We ran r²SCAN on Zr₃AlC [Pm3̄m] and found that its average volume per atom is 18.4 Å^3/atom.
When Ca6AuGa [P21/m] is calculated with r²SCAN, the average volume per atom is 33.2 Å^3/atom.
When Hf₄AlC₂ [P6₃/mmc] is calculated with r2SCAN+rVV10, the average volume per atom is 16.3 Å^3/atom.
We ran r²SCAN on TaNi₅Zn₂ [I4/mmm] and found that its average volume per atom is 11.8 Å^3/atom.